1. Ir₅Sc₂Sn (space group Pbam, No. 55): r2SCAN meta-GGA mean interband ε2 from 800 to 2500 nm 40
2. GaHfZr₂ (space group P4/mmm, No. 123): r2SCAN meta-GGA interband ε2 (0.5 eV) 66, interband ε2 (0.75 eV) 60, interband ε2 (1 eV) 57, interband ε2 (1.25 eV) 39, interband ε2 (1.5 eV) 32, interband ε2 (2 eV) 22
3. melilite-type Ba₂CoGe₂O₇: r²SCAN+U electron effective mass 0.44 electron masses
4. InF (space group P4/nmm): r²SCAN+rVV10 absorption of a small sphere in water (400 to 700 nm) 9.5 μm²/μm³, absorption of a small sphere in water (700 to 1350 nm) 0.53 μm²/μm³
5. Bi₂Cs₃ (space group C2/c, No. 15): r²SCAN+rVV10 magnetisation 0.046 T, spin polarisation at Fermi level -99 %
6. RbLi2RuCl8 (space group P-1): r²SCAN+rVV10 formation energy -1.4 eV per atom
7. CoIr2Ga4 (space group R-3m): r2SCAN meta-GGA mean Bader charge (Co) 0.18 e, mean Bader charge (Ir) -1.41 e, mean Bader charge (Ga) 0.66 e
8. LaSbTeY (space group R3m, No. 160): r²SCAN+rVV10 nearest neighbours (Y–Sb) 3.06 Å, nearest neighbours (Y–Te) 3.14 Å, nearest neighbours (La–Sb) 3.19 Å